Compound & Symmetry & Functional & Mean LO-phonon energy E$_{LO}$ [meV] \\
\hline
YAlWO6 & P312 & r2SCAN & 73 \\